Simulation summary

| crystal | space group | system | method | remark | result |
|---|---|---|---|---|---|
| elementary step CHNH* + * → CH* + NH* on Mo(321) | - | - | harmonic transition-state theory on rev-vdW-DF2 | this method missed its lab check on barriers | base-10 logarithm of the forward reaction rate constant in s⁻¹ at 200 °C 7.9; base-10 logarithm of the forward reaction rate constant in s⁻¹ at 300 °C 8.9; base-10 logarithm of the forward reaction rate constant in s⁻¹ at 400 °C 9.5; log10(k_rev/s⁻¹) at 300 °C, per site at unit coverages -0.8 |
| O-transfer step from adsorbed CH3O to the Ni(111) surface, CH3O* → CH3* + O* | - | - | rev-vdW-DF2 | not checked against measurements | ΔE_rxn (species adsorbed separately) -0.32 eV |
| a free-standing (011) film of 4 cation layers cut from polar orthorhombic (Pca21) Hf0.5Zr0.5O2 | - | polar axis c, Hf and Zr in alternate planes, with 1 × (F⁻ added on the positive face and O replaced by F on the negative face) per 37 Å² cell | LDA on r2SCAN+rVV10 geometries | not checked against measurements | surface formation energy (mean of both faces, relative to the crystal and free HF and H2O at 0 K) 1.0 J/m^2; formation energy relative to bulk monoclinic P21/c and gas-phase HF and H2O at 0 K 620.0 meV per cation; E(parent bulk) − E(monoclinic P21/c bulk) 43.3 meV per cation; ΔE per added surface charge pair vs. the bare slab (HF consumed, H2O released, ΔE < 0 is favorable) -4.370 eV; vacuum level difference between the polar faces (positive minus negative) 1.74 eV |
| Si | - | point defect N_i, net magnetization 1 μB (q = 0), 0 μB (q = -1), metastable geometry for q = -1 | r²SCAN | one charge would lose its carrier to a band; such energies were too low in their lab check | vertical photoionization energy for electron emission from charge state -1 0.15 eV; vertical emission energy for radiative hole capture at charge state -1 0.63 eV |
| Al(CH3CH(CH2)CH3) adsorbed on Al/Sc-terminated Al3Sc(111) precovered with 13.8 Al per nm² | - | 1.16 nm² of surface per periodic cell | rev-vdW-DF2 | - | shortest Al(adsorbate)–Al(surface) bond length 2.59 Å; r(Al–C) within the adsorbate 1.99 Å; longest intra-adsorbate C-C bond length 1.54 Å |
| clean Ta(110) | - | ordered monolayer of the phosphonic acid C18H39O3P (R-PO(OH)2 → RPO3H* + ½ H2, R = octadecyl), coverage 4.35 molecules nm⁻², 1 per surface cell | BEEF-vdW on rev-vdW-DF2 geometries | this kind of calculation missed its lab check; such changes were mostly too negative | work function difference (coated minus uncoated) -2.39 eV |
| Si at the Σ5 (210)[001] symmetric tilt grain boundary in fcc Ir | - | substituting for Ir, 6.05 solute atoms per nm² | r²SCAN | the solute changed the boundary's structure | shortest silicon-iridium distance 2.33 Å; net Bader charge of the Si solute atom 1.56 e; additional expansion perpendicular to the boundary plane vs. the clean boundary -0.27 Å |
| gas-phase electron-impact dissociative ionization e + YF3 → YF2⁺ + F + 2e | - | - | r2SCAN-D4//ωB97X-D3(BJ) | not checked against measurements | thermochemical threshold at 0 K 13.05 eV |
| gaseous IrClBr⁺ | - | quintet, cation of: bromochloroiridium | ωB97X-D3(BJ) | a ground state's spin is unsure | zero-point vibrational energy (ZPVE) 0.050 eV |
| InAs | - | point defect Si_As, charge -1, defect conc. 1E20 cm-3, w/o free-carrier scattering | PBEsol (partly with r2SCAN force constants) + T-matrix and Boltzmann transport | the same calculation in r2SCAN missed its lab check on dopants that give free carriers; the defect's scattering is probably a little low; the host's gap nearly or wholly closes in this functional | decrease in the lattice contribution to the thermal conductivity at 300 K 15 %; additional thermal resistivity at 300 K 8.4 m K/kW |
| InGaZnO4 | P2/m | N on O's site next to Si on Ga's site, Ga and Zn ordered in rows, charge +1, spin 1/2, on the O site with 2 Ga and 2 Zn at a mean 2.03 Å, about C1 symmetry, nucleus: In with 6 O at 2.13 to 2.28 Å, 3.26 Å from the atom with the most spin | DD-PBE0 on HSE06 geometries | the isotropic part lacks core polarization | isotropic part of the ¹¹⁵In hyperfine interaction -13.3 MHz; anisotropic ¹¹⁵In hyperfine interaction constant b (A∥ = a + 2b) -0.30 MHz |
| O vacancy near the Si(001)/SiO2 boundary (model no. 2) | - | 1.4 Å into the Si from interface 1, total charge 0, reaction: Si-Si + HF → Si-F + H-Si | r2SCAN+rVV10 | one path at one site in one model; may include a change elsewhere in the stack; not checked against measurements | initial-state energy, E_IS, with the lone neutral site and HF in the gas phase as the energy zero -0.46 eV; ΔE_TS vs. neutral site + HF(g) 1.03 eV; E_FS relative to neutral site + HF(g) -0.88 eV |
| gas-phase oxidative addition Rh(C2H4)Cp + H2 → RhH2(C2H4)Cp | - | - | ωB97X-D3(BJ) | - | H–H distance of the broken bond in the product 1.71 Å; Mayer index of the scissile H–H bond after cleavage, in the product 0.07; interatomic distance R(Rh-H) of the newly created bond in the product 1.54 Å; Mayer's bond order for the new rhodium-hydrogen bond in the reaction product 0.84; Hirshfeld partial charge on Rh in the reaction product 0.30 e |
| WO3 | P21/c | H on O's site, on the 4e site with 2 W neighbours at a mean 1.91 Å, with the pure elements as reservoirs | rev-vdW-DF2 with HSE06 band edges | a lower state may be missing; not checked against measurements | formation energy with the Fermi level at midgap 2.28 eV; q minimizing the formation energy E_f(q) at E_F = E_g/2 above the VBM 1 e |
| Al0.75Sc0.25N in the flat-layer P6_3/mmc-type hexagonal structure (planarity imposed), cation sites 18.8% occupied by Ti and 6.25% vacant for charge neutrality | - | stress-free, Al24Sc12Ti9N48 SQS supercell, one configuration | r2SCAN+rVV10 | - | average Bader charge of Al 2.51 e; average Bader charge of Ti 2.05 e; average Bader charge of Sc 1.88 e; average Bader charge of N -2.11 e |
| bare TiC(100) | - | MoF6 adsorbed, 1.21 nm² cell | transition-state theory on r2SCAN+rVV10 | not checked against measurements | Arrhenius desorption activation energy of the intact molecule at 250 °C 2.86 eV; log₁₀ of the Arrhenius prefactor for desorption of the intact molecule, in s⁻¹, at 250 °C 18.3; log10 k_des (k_des in s⁻¹) for desorption of the intact molecule at 150 °C -15.7; log10 k_des (k_des in s⁻¹) for desorption of the intact molecule at 250 °C -9.2; log10 k_des (k_des in s⁻¹) for desorption of the intact molecule at 350 °C -4.8; log10 k_des (k_des in s⁻¹) for desorption of the intact molecule at 450 °C -1.6 |
| isolated neutral Be–Ga atom pair | - | lowest electronic state found, unrestricted calculation | scalar-relativistic r2SCAN | - | expectation value of S² at a separation of 0.1 Å 0.76; expectation value of S² at a separation of 0.125 Å 0.76; expectation value of S² at a separation of 0.15 Å 0.76; expectation value of S² at a separation of 0.2 Å 0.76; expectation value of S² at a separation of 0.25 Å 0.76; expectation value of S² at a separation of 0.3 Å 0.76 |
| Al(110) slab, initially bare, with Cl surface coverage of 6.7 atoms per square nanometre | - | removal of one surface atom as AlCl(g), simulation cell with a 0.90 nm² cross-section parallel to the surface | r2SCAN+rVV10 | not checked against measurements; an upper bound | E_rem, lowest value among the sites found, any ligands sourced from the surface 2.55 eV |
| Ge | - | (H_i–B_Ge) defect complex, at the measured lattice, charge 0, C3v symmetry, local vibrational mode: the 4th highest of 4, a bend or wag of H across its bond to B, 2-fold degenerate | r²SCAN | - | kinetic energy distribution (KED) fraction for the H atom in the defect 0.89; kinetic energy distribution (KED) fraction for the B atom in the defect 0.07 |
| zircon-type HfSiO4 | - | (H_i–H_i) defect complex, lowest-energy configuration for each charge state | DD-r2SCAN | not checked against measurements | minimum principal component of the elastic dipole tensor for q = 0 (positive = expansive) 1.1 eV; second-largest principal component of the elastic dipole tensor for charge state 0 (positive if the defect expands the lattice) 3.6 eV; elastic dipole tensor, max. principal value (q = 0, > 0 for expansion) 9.2 eV |
| PF3 adsorbed on Al/Ni-terminated NiAl(110) | - | - | optB88-vdW//rev-vdW-DF2 | the same calculation in rev-vdW-DF2 missed its lab check on binding energies | G_ads (harmonic), 10 Pa, 200 °C 0.25 eV; G_ads (harmonic), 10 Pa, 300 °C 0.50 eV; G_ads (harmonic), 10 Pa, 400 °C 0.74 eV |
| aqueous cleavage of the Si-O bond of Si(CH3)3-OSiH3 (a cluster model of a low-k organosilicate) by H2O2 (keeping its O-O bond) | - | microsolvated by 3 extra waters, 1 mol/L etchant, associative route | LC-ωPBE-D3(BJ)/SMD//B3LYP-D4 | this method missed its lab check | Gibbs free energy barrier at 25 °C (largest rise from the reactants or any preceding minimum) 140.3 kJ/mol; base-10 logarithm of the per-bond Eyring rate in s⁻¹ at 25 °C and an etchant concentration of 1 mol L⁻¹ -11.8 |
| the reaction Al(CH3CH(CH2)CH3)3Br* → Al(CH3CH(CH2)CH3)3* + Br* on Al-terminated γ-TiAl(110) | - | - | RPBE//rev-vdW-DF2 | only an estimate, as no saddle converged | activation barrier relative to the adsorbed reactant 0.39 eV |
| ferroelectric TaLiO3 | - | point defect F_O | DD-RSH-CAM | a further charge may be stable; this method missed its lab check | most positive stable charge 1 e; lowest charge state that is stable 0.00 e |